DFT results

crystal, symmetry, case, functional, result
layered LiMoO2, No. 166, -, DFT-r2SCAN, volume 8.9 Å³/atom
Ni3In2Sb2, C2/m, +1.5% biaxial strain in the (001) plane, DFT-PBEsol, calculated band gap 0.00 eV